Simulation summary

CNNbTi (R3m, no. 160) by DFT (r2SCAN) => formation energy per atom -1.25 eV/atom